Task: estimate the PBEsol on HSE06 geometries result for a beryllium substitutional on zirconium (BeZr) in baddeleyite (ZrO₂) (charge -1, spin 1/2, about C1 symmetry, nucleus: Zr with 7 O at 2.04 to 2.27 Å, 2.27 Å from the atom with the most spin) (remark: this charge is never the stable one; the isotropic part lacks core polarization).
Answer: anisotropic component (A∥ − A_iso)/2 of the ⁹¹Zr hyperfine tensor 0.36 MHz